{"formula": "m-hafnium dioxide", "case": "pair made of La on the Hf site and F on the O site, charge +1, spin 1/2, on the O site with 3 Hf at a mean 2.08 Å, about C1 symmetry, nucleus: Hf with 7 O at 2.03 to 2.23 Å, 3.11 Å from the atom with the most spin", "xc": "DD-PBE0 on HSE06 geometries", "spin density integrated over the atom's Voronoi cell [electrons]": -0.004}
{"formula": "4H-carborundum", "case": "pair made of vanadium on the Si site and Mg on the Si site, 4H polytype, charge +1, spin 1, on the hexagonal site of Si and the quasi-cubic site of Si, about Cs symmetry, nucleus: V with 4 C at 1.82 to 1.97 Å, part of the defect, 3.82 Å from the atom with the most spin", "xc": "PBEsol on HSE06 geometries", "spin density integrated over the atom's Voronoi cell [electrons]": 0.003}
{"formula": "HfZrO4", "sg": "Pc", "case": "La on Hf's site next to La on Zr's site, polar orthorhombic phase, Hf and Zr in alternate (001) planes, charge -1, spin 1/2, about C1 symmetry, nucleus: La with 8 O at 2.21 to 3.02 Å, part of the defect, 4.71 Å from the atom with the most spin", "xc": "PBEsol on HSE06 geometries", "remark": "this charge is never the stable one; the defect's images may have set the spin's place", "spin density integrated over the atom's Voronoi cell [electrons]": 0.011}
{"formula": "Si (elemental silicon)", "case": "pair made of a vacancy and a Bi substitutional, charge 0, spin 1/2, about Cs symmetry, nucleus: Si with 3 Si at 2.34 to 2.35 Å, 3.85 Å from the atom with the most spin", "xc": "DD-PBE0 on HSE06 geometries", "remark": "the ground state is unsure; may be spin-contaminated", "spin density integrated over the atom's Voronoi cell [electrons]": -0.298}
{"formula": "zircon-type hafnium orthosilicate", "case": "pair made of the Hf vacancy and a Si antisite on the Hf site, charge 0, spin 1, about C1 symmetry, nucleus: Si with 4 O at 1.59 to 1.67 Å, part of the defect, 3.97 Å from the atom with the most spin", "xc": "PBEsol on HSE06 geometries", "spin density integrated over the atom's Voronoi cell [electrons]": 0.000}
{"formula": "α-quartz SiO2", "sg": "P3221", "case": "C on O's site next to interstitial K, charge +1, spin 1, about C1 symmetry, nucleus: Si with 3 O at 1.61 to 1.63 Å and 1 C at 1.82 Å, 1.82 Å from the atom with the most spin", "xc": "PBEsol on HSE06 geometries", "spin density integrated over the atom's Voronoi cell [electrons]": 0.041}
{"formula": "monoclinic zirconium oxide", "sg": "P21/c", "case": "pair made of Ta on the Zr site and Cl on the O site, charge +1, spin 1/2, on the O site with 3 Zr at a mean 2.09 Å, about C1 symmetry, nucleus: Zr with 7 O at 2.04 to 2.25 Å, 3.34 Å from the atom with the most spin", "xc": "DD-PBE0 on HSE06 geometries", "spin density integrated over the atom's Voronoi cell [electrons]": 0.014}
{"formula": "hexagonal lanthanum(III) oxide", "sg": "P-3m1", "case": "pair made of the O vacancy and Al on the La site, charge +1, spin 1/2, on the O site with 6 La at a mean 2.73 Å, about Cs symmetry, nucleus: La with 6 O at 2.34 to 2.70 Å, with the most spin", "xc": "PBEsol on HSE06 geometries", "spin density integrated over the atom's Voronoi cell [electrons]": 0.173}
{"formula": "β-trisilicon tetranitride", "case": "Se on the N site, charge -2, spin 1/2, on the N site with 3 Si at a mean 1.74 Å, about C1 symmetry, nucleus: Se with 3 Si at 2.33 to 2.75 Å, part of the defect, 2.33 Å from the atom with the most spin", "xc": "DD-PBE0 on HSE06 geometries", "remark": "this charge is never the stable one", "spin density integrated over the atom's Voronoi cell [electrons]": 0.139}
{"formula": "AlN (aluminium nitride)", "case": "pair made of S on the N site and B on the Al site, charge 0, spin 1/2, about Cs symmetry, nucleus: Al with 4 N at 1.90 to 1.93 Å, 3.12 Å from the atom with the most spin, mean of 2 alike", "xc": "DFT-HSE06", "remark": "this charge is never the stable one", "spin density integrated over the atom's Voronoi cell [electrons]": 0.016, "s contribution to the site's PAW-sphere spin magnetisation [electrons]": 0.003, "p contribution to the site's PAW-sphere spin magnetisation [electrons]": 0.004, "d-projected spin magnetization within the atom's PAW sphere [electrons]": 0.002}